Computed values

anti-ThCr2Si2-type BiLa₂O₂ | DFT (PBEsol) (remark: without LO-TO splitting) | top optical phonon: 434 cm⁻¹
Ti₂CSi in P6₃/mmc, +1.5% biaxial strain in the (0001) plane, other dimensions held | r2SCAN meta-GGA (remark: without LO-TO splitting) | top optical phonon: 607 cm⁻¹
In₂CdPt₉ in P3̄m1 | HSE06 hybrid DFT (remark: without LO-TO splitting) | top optical phonon: 187 cm⁻¹
BiVZr in I4/mmm | HSE06 hybrid DFT (remark: without LO-TO splitting) | top optical phonon: 273 cm⁻¹
ScInW2O8 in P-3m1, at 6 GPa | r2SCAN meta-GGA (remark: without LO-TO splitting) | top optical phonon: 1051 cm⁻¹
BaAsH in P21/m | PET-OMat-S (machine-learned potential) (remark: without LO-TO splitting) | top optical phonon: 1898 cm⁻¹
Bi4SOSe2Cl4 in Cm, +4.5% uniaxial strain along [001] | rVV10 (remark: without LO-TO splitting) | top optical phonon: 419 cm⁻¹
Pd₃Mg₂Sb in P3̄m1 | PET-OMat-S (machine-learned potential) (remark: without LO-TO splitting) | top optical phonon: 250 cm⁻¹
Ag₄LuLa₃O₄ in I4mm | r2SCAN meta-GGA (remark: without LO-TO splitting) | top optical phonon: 562 cm⁻¹
ordered In₀.₇₅Al₀.₂₅P₀.₇₅Sb₀.₂₅ in R3m | PET-OMAD-S (machine-learned potential) (remark: without LO-TO splitting) | top optical phonon: 372 cm⁻¹
Y₆P₃TeS₂ in C2/m, +3.38% shear strain between [100] and [010] | r2SCAN meta-GGA (remark: without LO-TO splitting) | top optical phonon: 347 cm⁻¹
Mg₃N₂ in P6₃/mmc, -1.5% biaxial strain in the (0001) plane | SevenNet-0 (machine-learned potential) (remark: without LO-TO splitting) | top optical phonon: 654 cm⁻¹
Ba₂SeH₂ in P3̄m1 | DFT (PBEsol) (remark: without LO-TO splitting) | top optical phonon: 738 cm⁻¹
Sn₄Ni in I4/mmm, +1.2% biaxial strain in the (001) plane | MACE-MPA-0 (machine-learned potential) (remark: without LO-TO splitting) | top optical phonon: 162 cm⁻¹
ordered Cd₀.₂Zn₀.₈Se₀.₈Te₀.₂ in Imm2, at 0.5 GPa | DFT (PBEsol) (remark: without LO-TO splitting) | top optical phonon: 229 cm⁻¹
palmierite-type V₂Sr₃O₈, -3.6% biaxial strain in the (0001) plane, other dimensions held | r2SCAN meta-GGA (remark: without LO-TO splitting) | top optical phonon: 931 cm⁻¹
Sr₂GeO₄ in Fddd | r2SCAN meta-GGA (remark: without LO-TO splitting) | top optical phonon: 746 cm⁻¹
Y2NiZn in P4/mmm | MACE-MPA-0 (machine-learned potential) (remark: without LO-TO splitting) | top optical phonon: 138 cm⁻¹
FeS in P4/nmm, -2% uniaxial strain along [100] | HSE06+D3(BJ) (remark: without LO-TO splitting) | top optical phonon: 466 cm⁻¹
YSeO in Cmce | DFT (PBEsol) (remark: without LO-TO splitting) | top optical phonon: 534 cm⁻¹
Mg4GaSn in P4/mmm | DFT (PBEsol) (remark: without LO-TO splitting) | top optical phonon: 245 cm⁻¹
ZnYPO in R3̄m, +2.25% shear strain between [1-100] and [11-20] | HISS (remark: without LO-TO splitting) | top optical phonon: 489 cm⁻¹
InZnAgMn in P4mm, -2.25% uniaxial strain along [110] | r2SCAN meta-GGA (remark: without LO-TO splitting) | top optical phonon: 198 cm⁻¹
Ag₂NaTlSe₂ in P3̄m1 | PET-MAD-S 1.6 (machine-learned potential) (remark: without LO-TO splitting) | top optical phonon: 162 cm⁻¹